First-principles data

When Pd10ZnCd (C2/m) is calculated with MACE-MPA-0 (machine-learned potential), the modulus of rigidity (Hill average) is 43.82 GPa, the Young's modulus (Voigt–Reuss–Hill average) is 119.2 GPa, the Poisson's ratio from the Hill-averaged bulk and shear moduli is 0.361, the longitudinal sound velocity vl (polycrystalline) is 4.283 km/s, the polycrystalline shear wave velocity is 2.000 km/s and the elastic Debye temperature θD is 267.8 K.

When Ta2O5 (ditantalum pentoxide) (C2/m) is calculated with GGA-PBEsol, the modulus of rigidity (Hill average) is 24.42 GPa, the Young's modulus (Voigt–Reuss–Hill average) is 65.29 GPa, the Poisson's ratio from the Hill-averaged bulk and shear moduli is 0.337, the longitudinal sound velocity vl (polycrystalline) is 4.122 km/s and the polycrystalline shear wave velocity is 2.043 km/s. Experiment gives Ta2O5 (amorphous) a Young's modulus of 140 GPa (500 nm thick deposited film, nanoindentation). Experiment gives Ta2O5 (phase not stated) a shear modulus of 58 GPa (effective C44 of textured sputtered film, surface acoustic waves), a Poisson's ratio of 0.23 (deposited film), a longitudinal speed of sound of 4.8 km/s (textured sputtered film, surface acoustic waves) and a transverse speed of sound of 2.6 km/s (textured polycrystalline sputtered film).

When Al2ScPd2 (C2/m) is calculated with PET-MAD-S 1.6 (machine-learned potential), the modulus of rigidity (Hill average) is 50.41 GPa, the Young's modulus (Voigt–Reuss–Hill average) is 129.6 GPa, the Poisson's ratio from the Hill-averaged bulk and shear moduli is 0.285, the longitudinal sound velocity vl (polycrystalline) is 5.216 km/s, the polycrystalline shear wave velocity is 2.859 km/s and the elastic Debye temperature θD is 370.6 K.

We ran r²SCAN on Y6Al2C (Fm-3m) and found that its modulus of rigidity (Hill average) is 45.97 GPa, its Young's modulus (Voigt–Reuss–Hill average) is 110.4 GPa, its elastic constant C11 is 113.1 GPa, its elastic constant C12 is 35.64 GPa, its elastic constant C44 is 51.54 GPa and its Poisson's ratio from the Hill-averaged bulk and shear moduli is 0.201.